DFT results

| formula | symmetry | method | ΔEf [eV per atom] |
|---|---|---|---|
| InGaZrSn4O13 | C2/m | HSE06 | -1.96 |
| La4Ga6IF | R3m | r2SCAN+rVV10 | -1.31 |
| calcium magnesium germanide (CaMgGe) | Pnma | r2SCAN | -0.66 |
| scandium hafnium carbide (Sc3HfC2) | P-3m1 | LDA | -0.56 |
| zinc manganese oxide (Zn2Mn3O8) | P4332 | HSE06 | -1.64 |
| ordered In0.5Ga0.25Al0.25P | I-4 | r2SCAN+rVV10 | -0.48 |
| vanadium tungsten sulfide (V13WS26) | P-3 | r2SCAN | -1.03 |
| rubidium hafnium zirconium nitride (RbHf5Zr2N8) | P-6m2 | r2SCAN | -1.78 |
| CaZn2AsN | Cmcm | r2SCAN | -0.58 |
| Pb2HfO6 | P42/mnm | r2SCAN+rVV10 | -1.93 |
| Mn3Ga | I4/mmm | r2SCAN | -0.16 |
| Mn-Co compound Mn3Co | P4/mmm | r2SCAN | -0.10 |